First-principles data

[r²SCAN ΔSCF on r²SCAN+rVV10 geometries] hydroxylated m-ZrO2(-111) slab with 4.5 bridge-bonded OH per nm² of surface, surface Zr atom (bonded to 6 O, and to N of the adsorbate; 1.5 Å below the adsorbate-free surface's top heavy atom; one of 2 alike) beside intact adsorbed HfCp(NMe2)3, adsorbate coverage of 0.75 per nm² (remark: its lab check passed, but had no case like this; partly dissociated, with a bond stretched by over 18%; at best metastable, as a reacted form is lower; a bond of the surface opens; less sure, as electrons probably drifted into a level that the hole pulls down; less sure for a transition metal in a compound): core-level Zr 3d5/2 binding-energy shift (relative to the substrate's own line) = -0.04 eV, final-state (screening) part of the Zr 3d5/2 shift (relative to the substrate's own line) = -0.05 eV